- MgPtY [Pnma]: DFT-r2SCAN number of electrons in occupied 4d states per Y atom 2.2, yttrium 4d band centre (filled states only, Fermi level at zero) -2.53 eV, number of electrons in occupied 5d states per Pt atom 9.2, platinum 5d band centre (filled states only, Fermi level at zero) -3.58 eV
- FeMn3Ni2O24P6 [P1]: r2SCAN+U number of electrons in occupied 3p states per P atom 1.0, occupied P 3p band center relative to the valence band maximum -6.11 eV, number of electrons in occupied 2p states per O atom 5.1, occupied O 2p band center relative to the valence band maximum -3.93 eV
- HfMoTiZn [P4mm]: DFT-r2SCAN number of electrons in occupied 3d states per Zn atom 9.9, zinc 3d band centre (filled states only, Fermi level at zero) -7.17 eV
- Nd2O11Te4 [C2/c]: DFT-r2SCAN number of electrons in occupied 5d states per Nd atom 1.1, occupied Nd 5d band center relative to the valence band maximum -3.17 eV, number of electrons in occupied 5s states per Te atom 1.3, occupied Te 5s band center relative to the valence band maximum -8.06 eV, number of electrons in occupied 5p states per Te atom 1.9, occupied Te 5p band center relative to the valence band maximum -4.16 eV